1. PtTe [R-3m]: r2SCAN+D4 maximum directional plasma frequency ωp,max 5.35 eV, ρλ figure of merit 15.0 10⁻¹⁶ Ω m², minimum ρλ over the transport axes 11.7 10⁻¹⁶ Ω m², (ρλ)_max (worst axis) 34.6 10⁻¹⁶ Ω m², mean plasma frequency ωp,∥ parallel to the layers 5.35 eV